[r²SCAN] amorphous In-Zn oxide (In:Zn = 1:3), Zn atom (neighbours O at 1.87, 1.89 and 1.90 Å; nearest metal Zn at 2.72 Å; 3.52 Å from the defect) at interstitial H (charge +1; as a hydroxyl; nearest metals Zn at 2.3 Å, Zn at 2.5 Å, In at 2.6 Å, In at 2.9 Å and Zn at 2.9 Å) (remark: such values missed their lab check; a learned potential made the glass; includes a lasting rearrangement of the glass): quadrupole coupling C_Q of ⁶⁷Zn = 54.7 MHz, field-gradient asymmetry η = 0.21